NiU2O6 (space group P321) / r2SCAN+U / bulk modulus 151 GPa